HSE06-D3(BJ)//r²SCAN+rVV10 with a CCSD(T) cluster correction predicts that the etch step (*O)SiF3 + *Si-F → *O-*Si + SiF4(g) (SiF4 leaving, with a neighbour's F; once the site has reacted with 2 HF) on amorphous SiO2 with 4.1 F per nm² (at the Si that starts bonded to F at 1.56, F at 1.57, F at 1.57 and O at 1.60 Å, whose 1.60 Å bond breaks, 1.45 nm² cell) (remark: r2SCAN+rVV10 missed its lab check on barriers; one patch of a glass that a learned potential made; one site of one small amorphous model; the surface is metastable, as it has a lower form) has an E_act of 3.61 eV and a reverse activation energy relative to the adsorbed products of 1.43 eV.